[DFT-r2SCAN] CaScSb2 (I4/mmm, #139): C33 = 65.44 GPa, C44 = 23.02 GPa, Poisson's ratio (Voigt–Reuss–Hill average) = 0.247, polycrystalline P-wave velocity = 3.716 km s⁻¹, polycrystalline shear wave velocity = 2.153 km s⁻¹, Debye temperature from elastic constants = 232.8 K
[DFT-PBEsol] Zn2SeO (P-4m2, #115): C33 = 97.71 GPa, C44 = 35.49 GPa, Poisson's ratio (Voigt–Reuss–Hill average) = 0.352, polycrystalline P-wave velocity = 4.857 km s⁻¹, polycrystalline shear wave velocity = 2.324 km s⁻¹, Debye temperature from elastic constants = 306.7 K